Computed values

We ran r²SCAN on Au2GaBi in C2/m, No. 12 and found that its free-carrier plasma frequency is 8.06 eV, its √⟨v_F²⟩ is 11.8 ×10⁵ m/s, its λ × ρ_0 is 9.29 ×10⁻¹⁶ Ω m², its plasma frequency along the direction where it is lowest is 7.78 eV, its maximum Drude plasma frequency is 8.21 eV and its ρ_0λ along the best axis is 8.96 ×10⁻¹⁶ Ω m².
When Ti2Co4Al3 in P-3m1, No. 164 is calculated with r²SCAN, the free-carrier plasma frequency is 2.79 eV, the √⟨v_F²⟩ is 2.87 ×10⁵ m/s, the λ × ρ_0 is 19.7 ×10⁻¹⁶ Ω m², the plasma frequency along the direction where it is lowest is 2.63 eV, the maximum Drude plasma frequency is 2.86 eV and the ρ_0λ along the best axis is 18.7 ×10⁻¹⁶ Ω m².
When SrScAu2Ga2 in P-3m1 is calculated with r²SCAN, the free-carrier plasma frequency is 4.12 eV, the √⟨v_F²⟩ is 5.72 ×10⁵ m/s, the λ × ρ_0 is 18.5 ×10⁻¹⁶ Ω m², the plasma frequency along the direction where it is lowest is 2.80 eV, the maximum Drude plasma frequency is 4.64 eV and the ρ_0λ along the best axis is 15.8 ×10⁻¹⁶ Ω m².
We ran r²SCAN on ordered Ba0.5Sr0.5Au in P4/mmm, No. 123 and found that its free-carrier plasma frequency is 4.78 eV, its √⟨v_F²⟩ is 6.19 ×10⁵ m/s, its λ × ρ_0 is 14.1 ×10⁻¹⁶ Ω m², its plasma frequency along the direction where it is lowest is 4.71 eV, its maximum Drude plasma frequency is 4.92 eV and its ρ_0λ along the best axis is 13.9 ×10⁻¹⁶ Ω m².
We ran r²SCAN on YbAuGaAl2 in I4mm, No. 107 and found that its free-carrier plasma frequency is 4.63 eV, its √⟨v_F²⟩ is 5.84 ×10⁵ m/s and its λ × ρ_0 is 13.9 ×10⁻¹⁶ Ω m².
When BaIn3Bi in I4mm, No. 107 is calculated with r²SCAN+rVV10, the free-carrier plasma frequency is 3.83 eV, the √⟨v_F²⟩ is 6.85 ×10⁵ m/s, the λ × ρ_0 is 26.4 ×10⁻¹⁶ Ω m², the plasma frequency along the direction where it is lowest is 3.38 eV, the maximum Drude plasma frequency is 4.60 eV and the ρ_0λ along the best axis is 19.5 ×10⁻¹⁶ Ω m².
When RhPtSb in F-43m, No. 216 is calculated with r²SCAN, the free-carrier plasma frequency is 5.16 eV, the √⟨v_F²⟩ is 4.52 ×10⁵ m/s and the λ × ρ_0 is 11.4 ×10⁻¹⁶ Ω m².
We ran r²SCAN on Y2Pt5B in Cm, No. 8 and found that its free-carrier plasma frequency is 3.62 eV, its √⟨v_F²⟩ is 6.52 ×10⁵ m/s, its λ × ρ_0 is 26.4 ×10⁻¹⁶ Ω m², its plasma frequency along the direction where it is lowest is 2.90 eV, its maximum Drude plasma frequency is 3.98 eV and its ρ_0λ along the best axis is 22.6 ×10⁻¹⁶ Ω m².
We ran r²SCAN on Ca2Pd3Sn in R-3m, No. 166 and found that its free-carrier plasma frequency is 4.02 eV, its √⟨v_F²⟩ is 7.08 ×10⁵ m/s, its λ × ρ_0 is 22.9 ×10⁻¹⁶ Ω m², its plasma frequency along the direction where it is lowest is 3.40 eV, its maximum Drude plasma frequency is 5.04 eV and its ρ_0λ along the best axis is 15.8 ×10⁻¹⁶ Ω m².
When Mn3Pd12Ga in P4/mmm, No. 123 is calculated with r²SCAN, the free-carrier plasma frequency is 4.75 eV, the √⟨v_F²⟩ is 3.80 ×10⁵ m/s, the λ × ρ_0 is 9.99 ×10⁻¹⁶ Ω m², the plasma frequency along the direction where it is lowest is 4.49 eV, the maximum Drude plasma frequency is 4.88 eV and the ρ_0λ along the best axis is 9.43 ×10⁻¹⁶ Ω m².
We ran r²SCAN on TiNi6Al in P4/mmm and found that its free-carrier plasma frequency is 3.00 eV, its √⟨v_F²⟩ is 2.63 ×10⁵ m/s, its λ × ρ_0 is 18.3 ×10⁻¹⁶ Ω m², its plasma frequency along the direction where it is lowest is 2.71 eV, its maximum Drude plasma frequency is 3.13 eV and its ρ_0λ along the best axis is 17.2 ×10⁻¹⁶ Ω m².
When HfCr4Al in F-43m, No. 216 is calculated with r²SCAN, the free-carrier plasma frequency is 2.07 eV, the √⟨v_F²⟩ is 1.50 ×10⁵ m/s and the λ × ρ_0 is 18.9 ×10⁻¹⁶ Ω m².
We ran r²SCAN on V3WAl in P-1, No. 2 and found that its free-carrier plasma frequency is 2.14 eV, its √⟨v_F²⟩ is 1.77 ×10⁵ m/s, its λ × ρ_0 is 20.6 ×10⁻¹⁶ Ω m², its plasma frequency along the direction where it is lowest is 1.87 eV, its maximum Drude plasma frequency is 2.31 eV and its ρ_0λ along the best axis is 18.1 ×10⁻¹⁶ Ω m².
When ordered BaZn2In1.5Ga0.5 in P-4m2, No. 115 is calculated with r²SCAN, the free-carrier plasma frequency is 5.13 eV, the √⟨v_F²⟩ is 7.79 ×10⁵ m/s, the λ × ρ_0 is 15.0 ×10⁻¹⁶ Ω m², the plasma frequency along the direction where it is lowest is 4.40 eV, the maximum Drude plasma frequency is 5.45 eV and the ρ_0λ along the best axis is 13.1 ×10⁻¹⁶ Ω m².
We ran r²SCAN on Sc11Ga4Al9 in Cmmm, No. 65 and found that its free-carrier plasma frequency is 2.08 eV, its √⟨v_F²⟩ is 2.96 ×10⁵ m/s, its λ × ρ_0 is 39.4 ×10⁻¹⁶ Ω m², its plasma frequency along the direction where it is lowest is 1.20 eV, its maximum Drude plasma frequency is 3.11 eV and its ρ_0λ along the best axis is 20.6 ×10⁻¹⁶ Ω m².
We ran r²SCAN on Mg2Au5Ga in Pbam, No. 55 and found that its free-carrier plasma frequency is 7.07 eV, its √⟨v_F²⟩ is 11.4 ×10⁵ m/s, its λ × ρ_0 is 11.5 ×10⁻¹⁶ Ω m², its plasma frequency along the direction where it is lowest is 6.74 eV, its maximum Drude plasma frequency is 7.49 eV and its ρ_0λ along the best axis is 10.5 ×10⁻¹⁶ Ω m².